Calculated properties

crystal	space group	system	method	mean electron mass [electron masses]
rhombohedral Ge<sub>3</sub>Si<sub>3</sub>N<sub>8</sub>	R-3m	+1% equibiaxial strain in (0001)	RPBE	0.30